At the r²SCAN+rVV10 level, monoclinic (P21/c) ZrO2 with Ga on 3.12% of the cation sites and Ta on 3.12% of the cation sites (stress-free, one quasi-random Zr30GaTaO64 cell) shows an effective coordination number of Ga of 5.7, a mean bond length of Ga of 2.025 Å, an effective coordination number of Zr of 6.7, a mean bond length of Zr of 2.139 Å, an effective coordination number of Ta of 6.5 and a mean bond length of Ta of 2.041 Å.

According to r²SCAN+rVV10, the band of the rock of NH2 bonded to Hf (one mode per cell) at the reacting site after the step O-HfCl3* + NH3 → O-HfCl2(NH2)* + HCl (earlier: HfCl4 binds at O-H and loses Cl as HCl) on α-cristobalite SiO2(101) with 4.9 single silanols per nm² (1.6 nm² cell) (remark: such values missed their lab check in r2SCAN+rVV10; the product may have lower forms) has a harmonic wavenumber of 608 cm-1 and a harmonic wavenumber with D in place of H of 455 cm-1.

According to r²SCAN+rVV10//rev-vdW-DF2, the elementary step HCHO* + * → HCO* + H* on Mo(111) (remark: the same calculation in rev-vdW-DF2 missed its lab check) has an activation barrier from the adsorbed reactant of 0.57 eV and an energy of the transition state relative to the gas-phase reactant of -1.89 eV.

At the PBE0-D3(BJ) level, gaseous InCl3 shows a In-Cl distance (centre to ligand) of 2.294 Å, an intrinsic atomic orbital charge on the central In of 1.03 e and a Bader charge on the central In of 1.63 e.

At the optB88-vdW//rev-vdW-DF2 level, the reaction Ir(MeCp)(cod)(g) + 14 (CH3)2NNH2(g) → Ir(s) + 14 CH3NCH2(g) + 14 HCN(g) + 47/2 H2(g) (cod: 1,5-cyclooctadiene) (remark: this method missed its lab check, putting depositions too far uphill) shows an electronic reaction energy of 23.97 eV, a reaction free energy with each gas at 1 bar (200 °C) of -8.50 eV, a reaction free energy with each gas at 1 bar (300 °C) of -13.84 eV and a reaction free energy with each gas at 1 bar (400 °C) of -19.25 eV.

At the transition-state theory on optB88-vdW//r²SCAN+rVV10 level, the reaction Ru(dmbd)(CO)3 → C9H9O3Ru* + H* (by C-H scission; Ru(dmbd)(CO)3 = tricarbonyl(2,3-dimethylbutadiene)ruthenium) at a full inhibitor layer of butanal (bound by butanal → C4H7O* + ½ H2; 3.8 per nm²) on clean (0001) facet of Ru (1.57 nm² cell, gas at 10 Pa) (remark: not checked against measurements; an unconfirmed saddle; the inhibitors move aside, over an unknown barrier; with estimated vibrations) shows a log10 of the rate constant of the reaction from the adsorbed state in s⁻¹ (250 °C) of -2.8.

At the transition-state theory with Eckart tunneling on ωB97M-V//ωB97X-D3(BJ) level, the gas-phase abstraction MoH2Cp2 + OH → MoHCp2 + H2O (remark: not checked against measurements; overstated, as the saddle lies below the reactants) shows a log10 of the reaction probability per collision (100 °C, high-pressure limit) of -0.4, a log10 of the reaction probability per collision (200 °C, high-pressure limit) of -0.9, a log10 of the reaction probability per collision (300 °C, high-pressure limit) of -1.3 and a log10 of the reaction probability per collision (400 °C, high-pressure limit) of -1.6.

At the rev-vdW-DF2 level, CHNCH* → HCN* + CH* on Si-terminated tetragonal MoSi2(112) (remark: not checked against measurements; the surface itself rearranges) shows a reaction energy (each species adsorbed separately) of -0.93 eV.

According to r2SCAN meta-GGA, a Ga atom (bonded to 4 O; 3.14 Å from the defect) at interstitial H (charge -1; as a hydroxyl; nearest metals Zn at 2.6 Å, Zn at 2.6 Å, In at 2.7 Å, Ga at 2.8 Å and Ga at 3.1 Å) in a-InGaZnO4 at a low density of 4.75 g/cm³ (remark: not checked against measurements; a learned potential made the glass; metals trap two of the electrons, and in HSE06 such forms are almost never as stable as charge +1; without the cell's charged background, about 0.2 eV higher per unit of positive charge; with the core hole its sign may differ) has an initial-state Ga 1s binding-energy shift (relative to its element's mean in the defect-free film) of -0.11 eV and an initial-state Ga 1s binding-energy shift (relative to the same atom without the defect) of -0.01 eV.

At the RPBE on rescaled r²SCAN geometries level, an isolated [001] nanowire with a diameter of 0.48 nm, made of CuAl2 (copper dialuminide) (space group I4/mcm) (6 atoms per repeat, as Al4Cu2) shows a density of states at the Fermi level (broadened, with the Fermi level inside its gap) of 0.262 states/(eV atom).

At the r²SCAN on HSE06 geometries level, the point defect P_Si in hafnon (hafnium silicate) (charge 0, spin 1/2, about C2 symmetry, nucleus: O with 1 Si at 1.63 Å and 2 Hf at 2.12 to 2.26 Å, 3.31 Å from the atom with the most spin, mean of 2 alike) (remark: this charge is never the stable one) shows a quadrupole coupling eQVzz/h of ¹⁷O of -2.52 MHz and a net spin on the atom (in its Voronoi cell) of 0.015 electrons.

At the r²SCAN+rVV10 level, one Au atom on free-standing monolayer 1H-MoS2 with a 21.8° tilt boundary of pentagons and heptagons, with S-S bonds (at the transition state for passing through) (remark: the spin state depends on the k-mesh) shows a Hirshfeld moment of Au of 0.04 μB and a net spin moment of 3 μB.